Calculated properties

cleavage of the Si–Si bond in the Si cluster model SiH₂(SiH₃)-SiH₃ by H₃PO₄ in water, 3 further explicit waters, etchant at 1 mol/L, direct path with no adduct; ωB97M-V/C-PCM//B3LYP-D4 (remark: this method missed its lab check; the change with temperature is unreliable); log10 of the Eyring rate per bond in s⁻¹ (80 °C, 1 mol/L of etchant): -9.2; log10 of the Eyring rate per bond in s⁻¹ (160 °C, 1 mol/L of etchant): -6.9
aqueous oxidation of the Si-C bond of Si(OH)3-CH2SiH3 (a cluster model of SiC or SiCO) by H2SO5, 3 further explicit waters, etchant at 1 mol/L, its parts already together, multistep oxidation; LC-ωPBE-D3(BJ)/SMD//B3LYP-D4 (remark: this method missed its lab check; the change with temperature is unreliable); log10 of the Eyring rate per bond in s⁻¹ (80 °C, 1 mol/L of preassociated etchant): -13.5; log10 of the Eyring rate per bond in s⁻¹ (130 °C, 1 mol/L of preassociated etchant): -11.5
the aqueous cleavage of the Si-H bond of Si(BH3⁻)(SiH3)(OH)-H (a cluster model of silicon with boron) by F⁻, 3 further explicit waters, etchant at 1 mol/L, associative path; ωB97M-V/C-PCM//B3LYP-D4 (remark: this method missed its lab check; the change with temperature is unreliable; continuum solvation is poor at so high a charge); log10 of the Eyring rate per bond in s⁻¹ (80 °C, 1 mol/L of etchant): -4.8
cleavage of the Si–O bond in Si(OH)F₂-OH by aqueous HF, 3 further explicit waters, etchant at 1 mol/L, associative path; r2SCAN-D4/SMD//B3LYP-D4 (remark: this method missed its lab check; the change with temperature is unreliable); log10 of the Eyring rate per bond in s⁻¹ (80 °C, 1 mol/L of etchant): 7.6